Simulation summary

Q: What does PET-OMat-S (machine-learned potential) give for FeCoSb4 (space group No. 10)?
A: The heat of formation is -0.09 eV atom⁻¹.